DFT (PBEsol) predicts that As2Cs2Si in Ibam, #72 has an energy of formation of -0.49 eV per atom.

DFT (r2SCAN) predicts that GeMgN2 in R-3m, #166 has a mean electron mass of 0.22 electron masses.

hybrid DFT (HSE06) predicts that strontium silver arsenide (Sr2AgAs) in R-3m, #166 has a theoretical smallest direct gap of 1.024 eV and a hole mass (harmonic mean over directions) of 1.043 m_e.

DFT (r2SCAN) predicts that Rb2WO2F4 in C2/m (on the lattice of K2WO2F4) has a lowest optical phonon at the zone centre (negative if imaginary) of 76.82 cm⁻¹, a mean electronic relative permittivity of 2.674 and a long-wavelength refractive index (mean over directions) of 1.635.

DFT (r2SCAN) predicts that rubidium sodium aluminum hydride (Rb2NaAlH6) in Fm-3m, #225 has an energy of formation of -0.34 eV per atom.

DFT (r2SCAN) gives Ge3O2Se4 in P1, #1 (biaxially strained by -2.4% in the (010) plane) a static permittivity of 10.6.

r2SCAN-L gives intermetallic SrMgCu2Zn2 in P-3m1, #164 a theoretical band gap of 0.00 eV.

RPA@r2SCAN gives barium gold phosphide (Ba2AuP) in Fm-3m, #225 an energy of formation of -1.03 eV per atom.

hybrid DFT (HSE06) predicts that intermetallic RbSr2Ca3 in P4/mmm, #123 (in the BaSr2Ca3 lattice) has a theoretical band gap of 0.00 eV.

DFT (PBEsol) gives potassium iodide (KI2) in P-1, #2 a density of 3.518 g/cm³, a mean distance to the nearest neighbour of 3.198 Å and a mean distance from I to its nearest neighbour of 3.049 Å.

DFT (PBEsol) predicts that Al3BPSb3 in R3m, #160 has a density of states within about 0.2 eV of the Fermi level of 0.092 states/eV per atom.

MS0 gives ordered Sc0.5Al0.5N in P-4m2, #115 a volume of 12.5 Å³ per atom.

DFT (r2SCAN) gives AsO5V in P4/nmm, #129 (remark: doubtful: it includes the strain energy of another functional's geometry) an energy of formation of -1.85 eV per atom.

hybrid DFT (HSE06) gives zinc thallium tin phosphide (ZnTl2SnP4) in I-42m, #121 an energy of formation of -0.04 eV per atom.

PBE0-1/3 gives ordered Cd0.75Zn0.25Te in Amm2, #38 (uniaxial strain ε = +1.5% along [100]) (remark: without LO-TO splitting) a top optical phonon of 163 cm⁻¹.

PET-OMat-S+D3(BJ) (machine-learned potential) predicts that cesium calcium iridium hydride (CsCaIrH6) in F-43m, #216 has a lowest optical phonon at the zone centre (negative if imaginary) of 66.57 cm⁻¹.